With rev-vdW-DF2, we obtain for atomic nitrogen adsorbed on ruthenium (10-15) a shortest interfacial N–Ru bond, adsorbate N to surface Ru of 1.90 Å.